r2SCAN+rVV10 gives RuCpEt(CO)2 adsorbed on bare Mo(110) (coverage 0.89 per nm², intact) an adsorption-induced deformation energy of the surface of 0.75 eV, an adsorbate distortion energy of 4.56 eV, an interaction term of the adsorption energy, with adsorbate and surface in their deformed geometries of -9.61 eV and an adsorption energy contribution from nonlocal vdW correlation of -1.07 eV.